DFT results

| Compound | Space group | System | Theory | Result |
|---|---|---|---|---|
| GeSi3 | R3m | (11-20) surface, 7.8 Å film, hydrogen-capped | DFT-LDA | electron affinity 3.68 eV |
| In2GaAsSb2 | No. 44 | (010) face, 8.6 Å thin film | r2SCAN meta-GGA | surface energy 0.37 J/m² |
| TaV2B6 (tantalum vanadium boride) | No. 166 | - | r2SCAN meta-GGA | longitudinal speed of sound in a polycrystal 8.901 km/s; transverse speed of sound in a polycrystal 5.521 km/s; elastic Debye temperature 895.4 K |
| NiMn | R-3m | (10-10) surface, 4.9 Å film | MEAM (force field) | surface energy 1.71 J/m² |
| Nb2CTe | No. 44 | (100) face, 9.6 Å thin film | DFT (PBE) | calculated band gap 0.00 eV |
| AlN (aluminum nitride) | - | (001) slab, roughly 8 Å in thickness, outermost Al sites occupied by Sc | r2SCAN meta-GGA | mean distance to the nearest neighbour 2.017 Å; height between the outermost atoms 6.438 Å; distance from a replaced site to the nearest atom of the rest of the film 2.018 Å |
| In2SeS | No. 160 | 2D sheet, 1L | PBE0@PBE | calculated band gap 3.21 eV |
| Li2Zn intermetallic | No. 8 | - | PBE+D3(BJ) | density of states within about 0.4 eV of the Fermi level 0.375 states/eV per atom |
| Al2Cu | - | (110) film, about 12 Å thick, with Pt for the outermost Al | DFT (PBEsol) | work function 4.89 eV |
| NbW2 intermetallic | No. 139 | - | DFT (PBE) | density of states within about 0.2 eV of the Fermi level 0.395 states/eV per atom; mean Fermi velocity 7.975 10⁵ m/s |
| Hf3Zr2N5 (hafnium zirconium nitride) | No. 12 | C_N center (site 2 of 3), on 1 of 15 sublattice sites | DFT (PBE) | density of states within about 0.4 eV of the Fermi level 0.293 states/eV per atom |
| NiAl3 intermetallic | No. 166 | (11-20) face, 7.0 Å thin film | DFT (PBEsol) | mean distance to the nearest neighbour 2.476 Å; distance between the film's outermost nuclei 5.677 Å; shortest distance between two atoms 2.312 Å |